K2TiF5 [Pmmm] was studied in r2SCAN+U, where its formation energy equals -3.38 eV per atom.

Within r2SCANh, tetragonal MgZn3S4 [#121] is found to have a formation energy of -1.18 eV per atom.